At the LAK on r2SCAN geometries level, an O atom (bonded to 1 In, 1 Ga and 2 Zn; 3.59 Å from the defect) at an O vacancy (charge 0; the missing O was bonded to 2 In and 1 Ga; nearest metals In at 1.7 Å, In at 2.1 Å, Ga at 2.4 Å, Ga at 3.1 Å and Ga at 3.4 Å) in a-InGaZnO4 (cooling rate 270 K/ps) (remark: such values missed their lab check; a learned potential made the glass; the structure isn't a minimum in HSE06) shows a quadrupole coupling C_Q of ¹⁷O of 4.07 MHz. At the r2SCAN with semicore states level, an O atom (bonded to 2 In and 2 Zn at 1.91 to 2.30 Å) in non-crystalline In–Ga–Zn oxide with [In]:[Ga]:[Zn] = 1:1:2 (defect-free, melt-quenched sample 6) (remark: such values missed their lab check; a learned potential made the glass) shows a quadrupole coupling C_Q of ¹⁷O of -1.95 MHz. At the r2SCAN with semicore states level, an O atom (bonded to 2 In and 1 Zn at 1.89 to 2.17 Å) in non-crystalline In–Ga–Zn oxide with [In]:[Ga]:[Zn] = 2:2:1 (defect-free, melt-quenched sample 6) (remark: such values missed their lab check; a learned potential made the glass) shows a quadrupole coupling C_Q of ¹⁷O of 3.51 MHz. According to LAK on r2SCAN geometries, an O atom (bonded to 2 In and 2 Zn; 3.64 Å from the defect) at interstitial H (charge +1; as a hydroxyl; nearest metals Zn at 2.4 Å, Zn at 2.5 Å, In at 2.5 Å, Zn at 2.5 Å and Ga at 2.6 Å) in non-crystalline In–Ga–Zn oxide with [In]:[Ga]:[Zn] = 5:1:6 (remark: such values missed their lab check; a learned potential made the glass) has a quadrupole coupling C_Q of ¹⁷O of 2.53 MHz. According to HSE06 on r2SCAN geometries, an O atom (bonded to 2 Ga and 1 Zn; 3.90 Å from the defect) at an O vacancy holding one H (charge +1; as H on metal; the missing O was bonded to 3 Ga; nearest metals Ga at 1.8 Å, Ga at 2.0 Å, Ga at 2.3 Å, Ga at 3.3 Å and Zn at 3.4 Å) in amorphous ternary oxide containing gallium and zinc in a mole ratio of 2 to 1 (remark: such values missed their lab check; a learned potential made the glass) has a quadrupole coupling C_Q of ¹⁷O of 6.25 MHz. According to r2SCAN meta-GGA, an O atom (bonded to 2 In and 1 Ga; 2.47 Å from the defect) at interstitial H (charge -1; as H on metal; nearest metals Ga at 1.7 Å, In at 1.7 Å, Ga at 2.6 Å, In at 2.9 Å and In at 3.4 Å) in amorphous In-Ga oxide (In:Ga = 3:1) (remark: such values missed their lab check; a learned potential made the glass; usually not the lowest form at this charge; includes a lasting rearrangement of the glass) has a quadrupole coupling C_Q of ¹⁷O of 5.96 MHz and a field-gradient asymmetry η of 0.28. According to HSE06 on r2SCAN geometries, an O atom (bonded to 3 In; to 4 In without the defect; 2.21 Å from the defect) at an O vacancy (charge +2; the missing O was bonded to 2 In and 1 Ga; nearest metals In at 2.3 Å, Ga at 2.4 Å, In at 2.4 Å, In at 2.7 Å and Ga at 3.5 Å) in non-crystalline In–Ga–Zn oxide with [In]:[Ga]:[Zn] = 2:1:1 (remark: such values missed their lab check; a learned potential made the glass; includes a lasting rearrangement of the glass) has a quadrupole coupling C_Q of ¹⁷O of 6.45 MHz. According to LAK on r2SCAN geometries, an O atom (bonded to 2 In and 2 Zn; 3.29 Å from the defect) at an O vacancy (charge 0; the missing O was bonded to 1 Ga and 2 Zn; nearest metals Ga at 1.6 Å, Zn at 1.7 Å, Zn at 1.8 Å, In at 3.0 Å and Ga at 3.4 Å) in non-crystalline In–Ga–Zn oxide with [In]:[Ga]:[Zn] = 5:1:3 (remark: such values missed their lab check; a learned potential made the glass) has a quadrupole coupling C_Q of ¹⁷O of -1.51 MHz. According to LAK on r2SCAN geometries, an O atom (bonded to 3 Ga; 2.20 Å from the defect) at an O vacancy holding two H (charge +2; as one H on metal and a hydroxyl; the missing O was bonded to 4 Ga; nearest metals Ga at 1.8 Å, Ga at 2.1 Å, Ga at 2.2 Å, Ga at 2.4 Å and Ga at 3.3 Å) in amorphous Ga2O3 (a-Ga2O3) (remark: such values missed their lab check; a learned potential made the glass) has a quadrupole coupling C_Q of ¹⁷O of 4.70 MHz. According to LAK on r2SCAN geometries, an O atom (bonded to 1 In and 3 Zn; 2.70 Å from the defect) at an O vacancy holding one H (charge -1; as H on metal; the missing O was bonded to 1 In and 3 Zn; nearest metals Zn at 1.5 Å, Zn at 1.8 Å, In at 2.0 Å, Zn at 2.5 Å and Zn at 3.1 Å) in amorphous ternary oxide containing indium and zinc in a mole ratio of 1 to 3 (remark: such values missed their lab check; a learned potential made the glass; it may ionize in a larger cell; metals trap two of the electrons, and in HSE06 such forms are almost never as stable as charge +1) has a quadrupole coupling C_Q of ¹⁷O of 2.23 MHz. At the LAK on r2SCAN geometries level, an O atom (bonded to 2 In and 1 Ga; 2.91 Å from the defect) at an O vacancy holding two H (charge +2; as one H on metal and a hydroxyl; the missing O was bonded to 3 In; nearest metals In at 2.0 Å, In at 2.2 Å, In at 2.2 Å, Ga at 3.0 Å and Zn at 3.1 Å) in non-crystalline In–Ga–Zn oxide with [In]:[Ga]:[Zn] = 4:2:3 (remark: such values missed their lab check; a learned potential made the glass) shows a quadrupole coupling C_Q of ¹⁷O of 4.19 MHz. At the LAK on r2SCAN geometries level, an O atom (bonded to 2 In and 1 Zn; 3.21 Å from the defect) at an O vacancy (charge +2; the missing O was bonded to 2 In and 2 Zn; nearest metals Zn at 2.2 Å, In at 2.4 Å, In at 2.5 Å, Zn at 2.7 Å and Ga at 3.4 Å) in non-crystalline In–Ga–Zn oxide with [In]:[Ga]:[Zn] = 3:1:1 (remark: such values missed their lab check; a learned potential made the glass) shows a quadrupole coupling C_Q of ¹⁷O of 4.00 MHz. According to r2SCAN meta-GGA, an O atom (of a hydroxyl; neighbours In at 2.16 Å (which has 6 O), In at 2.30 Å (6 O); H at 0.984 Å; 0.98 Å from the defect) at interstitial H (charge -1; as a hydroxyl; nearest metals Zn at 2.2 Å, In at 2.6 Å, Zn at 2.9 Å, In at 3.1 Å and In at 3.1 Å) in amorphous In-Zn oxide (In:Zn = 2:1) (remark: such values missed their lab check; a learned potential made the glass; the structure isn't a minimum in HSE06; it may ionize in a larger cell; metals trap two of the electrons, and in HSE06 such forms are almost never as stable as charge +1; includes a lasting rearrangement of the glass) has a quadrupole coupling C_Q of ¹⁷O of -6.40 MHz and a field-gradient asymmetry η of 0.53. According to HSE06 on r2SCAN geometries, an O atom (bonded to 1 In, 1 Ga and 2 Zn; 3.69 Å from the defect) at interstitial H (charge +1; as a hydroxyl; nearest metals Zn at 2.5 Å, Zn at 2.6 Å, In at 2.8 Å, Zn at 2.9 Å and Zn at 3.0 Å) in non-crystalline In–Ga–Zn oxide with [In]:[Ga]:[Zn] = 2:1:2 (remark: such values missed their lab check; a learned potential made the glass) has a quadrupole coupling C_Q of ¹⁷O of 3.70 MHz. According to r2SCAN meta-GGA, an O atom (bonded to 2 Ga and 2 Zn; 3.89 Å from the defect) at interstitial H (charge -1; as a hydroxyl; nearest metals Zn at 2.4 Å, Ga at 2.4 Å, Zn at 2.4 Å, Zn at 2.7 Å and Zn at 2.7 Å) in amorphous Ga-Zn oxide (Ga:Zn = 1:2) (remark: such values missed their lab check; a learned potential made the glass; metals trap two of the electrons, and in HSE06 such forms are almost never as stable as charge +1) has a quadrupole coupling C_Q of ¹⁷O of 0.94 MHz and a field-gradient asymmetry η of 0.15.